PdNa₂O₂ (R3̄m)
functional: r2SCAN
volume: 16.2 A^3/atom